First-principles data

Q: What does PBEsol give for tetragonal Y₂CoPdC [P4/mmm]?
A: The formation energy from the elements is -0.6 eV atom⁻¹.

Q: What does GAM give for rhombohedral Al₅P₂Sb₃ [R3m]?
A: The electron effective mass is 0.16 mₑ.

Q: What does BEEF-vdW give for trigonal SnGe [P-3m1] (+0.8% equibiaxial strain in (0001))?
A: The calculated band gap is 0.0 eV.

Q: What does HSEsol give for orthorhombic MgCd₂Zn₂S₅ [Imm2]?
A: The lowest zone-center optical phonon frequency (negative if imaginary) is 46.08 cm-1.